{"formula": "outward hydrogen transport at the (100)-oriented copper surface", "case": "15.4 H atoms per nm² adsorbed (9 per cell), weakest-bound atom only, from its most stable site no deeper than 2.15 Å to the most stable adsorption site, remaining H left on the surface, over-the-barrier only", "xc": "rev-vdW-DF2 + harmonic transition-state theory", "remark": "not checked against measurements; a host atom moved far off its site; metastable, as a structure with another adatom moved lies lower; rough, as the saddle is mainly a motion of other atoms; the saddle leads to a state with another adatom moved", "log10 k (k in s⁻¹) at 200 °C": 8.8, "log10 k (k in s⁻¹) at 300 °C": 9.5, "log10 k (k in s⁻¹) at 400 °C": 10.0}
{"formula": "low-k organosilicate glass (SiCOH) with a 1:3 CH3:Si ratio (Si30C10O55H30 supercell)", "case": "reaction Si-O + HBr → Si-Br + H-O of one molecule with one Si-O bond, for one representative 1.61 Å Si–O bond, attacked Si coordinated by 4 O, leaving O by 2 Si, Si–O–Si angle 138°", "xc": "transition-state theory on r2SCAN+rVV10", "remark": "not checked against measurements; the glass is a bond-switching model; may be several orders of magnitude too high; rough, as the saddle's unstable mode wasn't resolved; no tunnelling or back reaction", "log10(k/s⁻¹) at 25 °C, with the molecule already next to the bond": -25.1, "base-10 logarithm of the per-bond reaction rate in s⁻¹ under equilibrium with the gas phase (p = 1 bar, T = 25 °C)": -25.5}
{"formula": "outward diffusion of H at the Si/Ti-terminated TiSi(210) surface", "case": "axes b < c < a, the most weakly bound atom of an adsorbed layer of 10.3 H atoms/nm² (10 per cell), with the others left on the surface, from its most stable site 2.15 to 4.3 Å deep to that up to 2.15 Å deep, no tunneling", "xc": "BEEF-vdW + harmonic transition-state theory on rescaled rev-vdW-DF2 geometries and vibrations", "remark": "not checked against measurements; the saddle leads to a state with another adatom moved", "log10 k (k in s⁻¹) at 200 °C": 4.8, "log10 k (k in s⁻¹) at 300 °C": 6.3, "log10 k (k in s⁻¹) at 400 °C": 7.3}
{"formula": "non-crystalline InGaZnO4", "case": "reaction Ga-O + CH3OH → Ga-OCH3 + H-O of one molecule with one Ga-O bond, one bond selected for low product energy, r = 1.84 Å, CN(attacked Ga) = 4 O, CN(leaving O) = 2 Ga + 1 Zn, angles to the bond at the leaving atom 111° and 123°", "xc": "transition-state theory on r2SCAN+rVV10", "remark": "not checked against measurements; a learned potential made the glass; other bonds change too; may be several orders of magnitude too high; the search is unsure in glasses with a metal; includes the molecule's move from another atom, where it may react more easily; rough, as the saddle's unstable mode wasn't resolved; no tunnelling or back reaction", "log10(k/s⁻¹) at 25 °C, with the molecule already next to the bond": 0.9}
{"formula": "inward diffusive transport of F at the mixed Al–Ir termination of IrAl(110)", "case": "5.9 at./nm² of adsorbed F (3 per simulation cell), surface-to-subsurface migration of the weakest-bound atom between its most stable sites, final depth up to 2.15 Å, others as surface spectators", "xc": "rev-vdW-DF2 + harmonic transition-state theory", "remark": "not checked against measurements; a whole plane shifted sideways, so it may depend on the slab's size; the saddle leads to a state with another adatom moved", "log10 k (k in s⁻¹) at 200 °C": -41.3, "log10 k (k in s⁻¹) at 300 °C": -32.1, "log10 k (k in s⁻¹) at 400 °C": -25.6}
{"formula": "outward diffusion of H at the Mo/Si-terminated tetragonal MoSi2(110) surface", "case": "the most weakly bound atom of an adsorbed layer of 9.3 H atoms/nm² (5 per cell), with the others left on the surface, from its most stable site 2.15 to 4.3 Å deep to that up to 2.15 Å deep, no tunneling", "xc": "RPBE + harmonic transition-state theory on rescaled rev-vdW-DF2 geometries and vibrations", "remark": "not checked against measurements", "log10 k (k in s⁻¹) at 200 °C": 8.3, "log10 k (k in s⁻¹) at 300 °C": 9.2, "log10 k (k in s⁻¹) at 400 °C": 9.8}
{"formula": "N diffusion in tetragonal WSi2 from the subsurface toward the Si-terminated (112) facet", "case": "weakest-bound of 8 N adatoms per supercell (9.7 atoms/nm²), from its preferred site 2.15 to 4.3 Å below the surface to its preferred subsurface site in the top 2.15 Å, others still adsorbed", "xc": "r2SCAN+rVV10 + harmonic transition-state theory on rescaled rev-vdW-DF2 geometries and vibrations", "remark": "not checked against measurements; the layer reconstructs the surface, and other reconstructions may be lower", "log10 k (k in s⁻¹) at 200 °C": 3.8, "log10 k (k in s⁻¹) at 300 °C": 5.4, "log10 k (k in s⁻¹) at 400 °C": 6.6}
{"formula": "outward H diffusion at the (0001) facet of ferromagnetic Co", "case": "most weakly held atom of an adsorbed H layer, 14.7 atoms per nm² (7 per cell), remainder left on the surface, deeper minimum (2.15–4.3 Å) to shallower minimum (≤ 2.15 Å), both lowest-energy sites, tunneling ignored", "xc": "BEEF-vdW + harmonic transition-state theory on rescaled rev-vdW-DF2 geometries and vibrations", "remark": "not checked against measurements", "log10 k (k in s⁻¹) at 200 °C": 6.3, "log10 k (k in s⁻¹) at 300 °C": 7.5, "log10 k (k in s⁻¹) at 400 °C": 8.3}
{"formula": "non-crystalline WO3", "case": "reaction W-O + NH3 → W-NH2 + H-O of one molecule with one W-O bond, single site chosen for a low-energy product: bond length 1.83 Å, W under attack with 6 O neighbors, departing O with 2 W neighbors and a bond angle of 112°", "xc": "transition-state theory on r2SCAN+rVV10", "remark": "not checked against measurements; a learned potential made the glass; other bonds change too; its cells are open ones, with large voids; the search is unsure in glasses with a metal; the attacked bond doesn't fully break; no tunnelling or back reaction", "log10(k/s⁻¹) at 400 °C, with the molecule already next to the bond": 2.7, "base-10 logarithm of the per-bond reaction rate in s⁻¹ under equilibrium with the gas phase (p = 1 bar, T = 400 °C)": 2.7, "log10(k/s⁻¹) at 900 °C, with the molecule already next to the bond": 6.9, "base-10 logarithm of the per-bond reaction rate in s⁻¹ under equilibrium with the gas phase (p = 1 bar, T = 900 °C)": 5.8}
{"formula": "outward C transport at the MnP-type RhSi(011) surface terminated by Si", "case": "b < a < c, 1.3×10¹⁴ C atoms/cm², outward from the best site 2.15 to 4.3 Å down to the best site in the top 2.15 Å", "xc": "r2SCAN+rVV10 + harmonic transition-state theory on rescaled rev-vdW-DF2 geometries and vibrations", "remark": "not checked against measurements; a whole plane shifted sideways, so it may depend on the slab's size", "log10 k (k in s⁻¹) at 200 °C": 0.4, "log10 k (k in s⁻¹) at 300 °C": 2.6, "log10 k (k in s⁻¹) at 400 °C": 4.2}